DFT results

PBEsol gives Na4NpO5 (sodium neptunium oxide) [I4/m, No. 87] a C44 of 43.34 GPa, a largest local spin magnetic moment μ_spin of 0.921 Bohr magnetons, a Hill-averaged Poisson ratio of 0.223, an isotropic aggregate VP of 4.285 km/s, a transverse elastic wave velocity in the polycrystal of 2.559 km/s and an elastic-constant Debye temperature TD of 358.6 K.
PBEsol predicts that a Ge dopant on a C site in HfTa2AlC2 (hafnium tantalum aluminum carbide) [P63/mmc, No. 194] (1 out of 16) has a substitution energy of 4.25 eV.
MS0 predicts that ThPt2Si2 (thorium platinum silicide) [Fmmm, No. 69] has a volume per atom of 17.5 Å³/atom.
r2SCAN gives CaFe3O4 (calcium iron oxide) [Pm-3m, No. 221] a theoretical density of 5.273 g/cm3, an average nearest-neighbour interatomic distance of 2.203 angstrom, an a of 4.406 angstrom, an avg. distance from Ca to its 6 NNs of 2.203 angstrom and an avg. distance from Fe to its 6 NNs of 2.203 angstrom.
MACE-MPA-0 (machine-learned potential) gives a neutral La-site vacancy in LaGe5 (lanthanum germanide) [Immm, No. 71] (in the germanium-rich limit, using a cell of 24 atoms) an energy of formation of 2.03 eV.
r2SCAN+rVV10 gives the (101) surface plane of Sr3Co2O4Cl2 [I4/mmm, No. 139] (7.6 Å slab) a magnetic moment per atom of 0.46 Bohr magnetons per atom.
LAK predicts that the (110) surface plane of Mg2GeO4 (magnesium orthogermanate) [Pbam, No. 55] (8.9 Å slab) has an electron affinity χ of 3.31 eV.
PBEsol gives Zr substituting for Sc in ScNi2 [Fd-3m] (1 in 8) a substitution energy of 0.19 eV.
PET-OMat-S (machine-learned potential) gives the Y-Rh-Ni-In compound Y3Rh2NiIn3 [P-62m, No. 189] a Voigt–Reuss–Hill shear modulus of 28.06 GPa, a Young's modulus (Voigt–Reuss–Hill average) of 76.00 GPa, a C11 of 122.3 GPa, a C12 of 70.61 GPa, a C13 of 76.95 GPa and a C33 of 94.59 GPa.
HISS gives the (100) surface plane of Ba-Mg-Pt compound BaMg5Pt2 [Immm, No. 71] (10.8 Å slab) (remark: doubtful: it includes the strain energy of another functional's geometry) a specific surface energy of 0.82 J m⁻².
HSE06 gives a neutral As vacancy in Ga2Al2AsSb3 [C2] (32-atom cell) a calculated HOMO-LUMO gap of 0.000 eV.
HSEsol predicts that YMn2B2 [I4/mmm] has a density of electronic states g(E) within roughly 0.4 eV on either side of the Fermi level of 0.307 states/eV per atom, a spin polarization P close to the Fermi level of -14.44 % and a largest local spin magnetic moment μ_spin of 2.659 Bohr magnetons.
HSE06 gives a S dopant on an I site in BaTeI [C2/m, No. 12] (1 out of 10) a calculated HOMO-LUMO gap of 0.000 eV.
r2SCAN gives Cu3AuIn5Sn3 [Cm] a density of electronic states g(E) within roughly 0.4 eV on either side of the Fermi level of 0.321 states/eV per atom and a ΔH_mix relative to Au4In5Sn3 (I-42m) and Cu4In5Sn3 (I-42m) of 4.345 meV per atom.
PET-OMat-S (machine-learned potential) predicts that a neutral Sr vacancy in SrMg2Pd [Cmcm] (32-atom cell, from the pure elements) has an energy of formation of 2.00 eV.
HSE06 gives Hg substituting for Cd (next to 4 S) in CdZn3S3Se [P3m1] (1 in 8) (remark: doubtful: it includes the strain energy of another functional's geometry) a substitution energy of 1.09 eV.